First-principles data

| compound | symmetry | expt. | theory | remark | result |
|---|---|---|---|---|---|
| rhenium oxytetrafluoride (ReOF4) | C2/c, monoclinic | - | hybrid DFT (HSE06) | - | size of the largest magnetic moment inside any rhenium atomic sphere 0.36 μB |
| Co3RhAs4 (cobalt rhodium arsenide) | Pm, monoclinic | - | hybrid DFT (HSE06) | - | size of the largest magnetic moment inside any cobalt atomic sphere 1.59 μB |
| chromium(III) fluoride (CrF3) | R-3c, rhombohedral | ordered moment 3 μB (rhombohedral VF3 type, for Cr, neutron diffraction) | hybrid DFT (HSE06) | - | size of the largest magnetic moment inside any chromium atomic sphere 2.43 μB |
| Tm2MoSbO8 | Cmmm | - | hybrid DFT (HSE06) | 4f moments left out | size of the largest magnetic moment inside any molybdenum atomic sphere 0.50 μB |
| Co3O5F | Pmn21, orthorhombic | - | hybrid DFT (HSE06) | - | size of the largest magnetic moment inside any cobalt atomic sphere 0.49 μB; size of the largest magnetic moment inside any oxygen atomic sphere 0.44 μB |
| LaTe | P63/mmc | - | hybrid DFT (HSE06) | - | size of the largest magnetic moment inside any lanthanum atomic sphere 0.20 μB |
| CaRuF5 (calcium ruthenium fluoride) | C2/c, monoclinic | - | hybrid DFT (HSE06) | - | size of the largest magnetic moment inside any ruthenium atomic sphere 0.64 μB |
| NaV3Cl8 (sodium vanadium chloride) | R-3m, rhombohedral | - | hybrid DFT (HSE06) | - | size of the largest magnetic moment inside any vanadium atomic sphere 2.29 μB |
| KVCl3 (potassium vanadium chloride) | P63/mmc, hexagonal | - | hybrid DFT (HSE06) | - | size of the largest magnetic moment inside any vanadium atomic sphere 2.43 μB |
| SrCaF5 (strontium calcium fluoride) | P4/mmm, tetragonal | - | hybrid DFT (HSE06) | - | size of the largest magnetic moment inside any fluorine atomic sphere 0.75 μB |
| Mg8Mn3O11 (magnesium manganese oxide) | R-3m, rhombohedral | - | hybrid DFT (HSE06) | - | size of the largest magnetic moment inside any manganese atomic sphere 4.25 μB |
| CsNaWF6 (cesium sodium tungsten fluoride) | P-31c, trigonal | - | hybrid DFT (HSE06) | - | size of the largest magnetic moment inside any tungsten atomic sphere 0.95 μB |